compound; space group; case; method; work function [eV]
BaCoSi2(100); Pmmn; 7.7 Å film; DFT-PBEsol; 3.1